LaTlSTe (R3m); DFT-r2SCAN; lattice parameter along the a axis 4.473 Å; lattice parameter c 23.39 Å; D_calc 6.182 g/cm^3; nearest-neighbor distance averaged over all atoms 3.095 Å; avg. distance from S to its 3 NNs 2.884 Å